Computed values

crystal & symmetry & system & theory & remark & result \\
\hline
Ruddlesden–Popper Zr$_2$Ba$_3$O$_7$(1 1 2) & - & outermost layer Ba (out of BaO), subsurface O (out of BaO) and 2 O & DFT (r2SCAN) & - & energy of the lowest unoccupied surface state below the CBM 0.29 eV; mean tensile surface stress (τ$_{11}$ + τ$_{22}$)/2 1.0 N/m \\
ordered In$_{1.5}$Al$_{0.5}$O$_3$ & R$\bar{3}$ & $\mathrm{Sn_{In}}$ & DD-RSH-CAM & further charges may be stable & trap level E$_t$ − E$_v$ (0/+1) 4.52 eV; trap depth E$_c$ − E$_t$ (0/+1) 0.03 eV \\
wurtzite ZnTe & - & $\mathrm{Ho_{Zn}}$ & r²SCAN+rVV10 with HSE06 band edges & 4f levels left out & trap level E$_t$ − E$_v$ (-1/+1) 1.81 eV; trap depth E$_c$ − E$_t$ (-1/+1) 0.53 eV; trap level E$_t$ − E$_v$ (-3/-1) 2.31 eV; trap depth E$_c$ − E$_t$ (-3/-1) 0.04 eV \\
bixbyite In$_2$O$_3$ & Ia$\bar{3}$ & $\mathrm{Mg_{In}}$-$\mathrm{N_{O}}$ associate & hybrid DFT (HSE06) & the host may rearrange around Mg_In–N_O(+4) & metastable trap level E$_t$ − E$_v$ (+3/+4) 1.01 eV; metastable trap depth E$_c$ − E$_t$ (+3/+4) 1.59 eV \\
orthorhombic In$_2$Ba$_2$O$_5$ & - & $\mathrm{Cr_{In}}$, Wyck. 4b, frac. coords. 0.25 0.56 0.03 & r²SCAN with HSE06 band edges & further charges may be stable & zero-phonon line for hole capture in charge state +1 1.22 eV; d$_{FC}$ (hole capture, initial charge state +1) 0.93 eV; mean phonon energy ħω for hole capture at q = +1 77 meV; classical barrier for nonradiative hole capture in charge state +1 0.02 eV \\
W$_2$Ag$_2$O$_7$ & P$\bar{1}$ & $\mathrm{Cl_{O}}$, 2i site at (0.17, 0.51, 0.7), in equilibrium with the host's decomposition products & r²SCAN with HSE06 band edges & - & E$_{form}$ (E$_F$ at midgap) 1.87 eV \\
ordered Ge$_{0.5}$Si$_{0.5}$S$_2$ & I$\bar{4}$ & $\mathrm{S_{Si}}$ & r²SCAN with HSE06 band edges & - & trap level E$_t$ − E$_v$ (+1/+2) 0.65 eV; trap depth E$_c$ − E$_t$ (+1/+2) 2.93 eV; trap level E$_t$ − E$_v$ (0/+1) 1.24 eV; trap depth E$_c$ − E$_t$ (0/+1) 2.34 eV; trap level E$_t$ − E$_v$ (-1/0) 2.44 eV; trap depth E$_c$ − E$_t$ (-1/0) 1.14 eV \\
BN & - & diffusion of interstitial copper, hexagonal, net charge 0, unpaired electrons: 1 & hybrid DFT (HSE06) & this method missed its lab check & activation energy for migration in the (0 0 1) plane 0.20 eV \\
SrMg2PtAu & I4mm & (001) surface, ending in half a plane of Au over 2 Mg & DFT (r2SCAN) & - & electron work function 3.86 eV \\
ordered Mg$_{0.5}$Cd$_{0.25}$Zn$_{0.25}$S & I$\bar{4}$2m & $\mathrm{Al_{Mg}}$, optimal growth conditions for forming the defect & r²SCAN with HSE06 band edges & - & formation energy (charge +1, Fermi level at VBM) -2.26 eV; formation energy (charge 0, Fermi level at VBM) 1.14 eV; formation energy (charge -1, Fermi level at VBM) 5.35 eV \\
geikielite (TiMgO$_3$) & R$\bar{3}$ & $\mathrm{Va_{Ti}}$ & hybrid DFT (HSE06) & - & trap level E$_t$ − E$_v$ (0/+1) 1.89 eV; trap depth E$_c$ − E$_t$ (0/+1) 3.42 eV; trap level E$_t$ − E$_v$ (-3/0) 2.54 eV; trap depth E$_c$ − E$_t$ (-3/0) 2.77 eV; trap level E$_t$ − E$_v$ (-4/-3) 2.77 eV; trap depth E$_c$ − E$_t$ (-4/-3) 2.54 eV \\
Sn$_2$MnSr$_3$O$_9$(10$\bar{1}$0) & P$\bar{3}$m1 & outermost layer a half-occupied layer of O, subsurface SrSnO, 2 O and SrSnO, from the bulk band edges & hybrid DFT (HSE06) & - & VBM depth below vacuum 7.77 eV \\
CmPt2 & Fd-3m & (111) surface, ending in half a plane of Cm over 3 Pt & DFT (r2SCAN) & - & electron work function 3.19 eV \\
CrCoCl$_6$ & C2 & - & r²SCAN+U+rVV10 & - & formation energy per atom -1.07 eV atom⁻¹ \\
Ga3AlP4 & P-43m & Si on Ga's site & hybrid DFT (HSE06) & - & trap level E$_t$ − E$_v$ (0/+1) 2.25 eV; trap depth E$_c$ − E$_t$ (0/+1) 0.04 eV \\
VMnCuO$_4$(0 1 0) & Cmcm & outermost layer a half-occupied layer of O, subsurface Cu, V, 2 O, 2 Mn, 2 O, V, Cu and 4 O, from the bulk band edges & hybrid DFT (HSE06) & - & VBM depth below vacuum 6.50 eV \\